Compound; Symmetry; Case; Theory; Seebeck coefficient (1e+18 cm⁻³ doping, 300 K) [μV/K]; Seebeck coefficient (1e+19 cm⁻³ doping, 300 K) [μV/K]; Seebeck coefficient (1e+20 cm⁻³ doping, 300 K) [μV/K]; Seebeck coefficient (1e+21 cm⁻³ doping, 300 K) [μV/K]
CsNa3Li12Ge4O16; I4/m; holes; r²SCAN+SOC; 687; 488; 292; 109